Calculations on Li4GeS4 (space group Cmcm) with vdW-DF (remark: doubtful) yield a reciprocal of the direction-averaged inverse hole effective mass of 1.212 m_e.
With GGA-PBE, we obtain for monoclinic YInGaAlN4 (space group Cm) a reciprocal of the direction-averaged inverse hole effective mass of 1.742 m_e.
Calculations on monoclinic Ti3VO8 (space group Cm) with GGA-PBE (remark: doubtful) yield a reciprocal of the direction-averaged inverse hole effective mass of 4.346 m_e.
Calculations on monoclinic CaMgO4 (space group P2_1/c) with GGA-PBEsol yield a reciprocal of the direction-averaged inverse hole effective mass of 1.931 m_e, a G_VRH of 42.72 GPa, an E_Hill of 114.0 GPa, a Poisson's ratio ν_H in the Hill approximation of 0.334 and a polycrystalline longitudinal elastic wave velocity v_l of 7.297 km/s.